amorphous SiO2 with a surface OH density of 4.1 nm⁻², band of the N-C stretch of CH2 bonded to C and N (mixed with the N-C stretch of CH3 bonded to N; the higher in wavenumber of 2 such; one mode per cell) at the reacting site before the step (O)2Hf(NEtMe)2* + H2O → (O)2Hf(NEtMe)(OH)* + HNEtMe (earlier: Hf(NEtMe)4 binds at O-H and loses NEtMe as HNEtMe, then the grafted group loses NEtMe as HNEtMe to another O-H), 1.5 nm² supercell by rev-vdW-DF2 (remark: one small patch, and a learned potential made the glass) => mean length of the stretching bonds 1.469 Å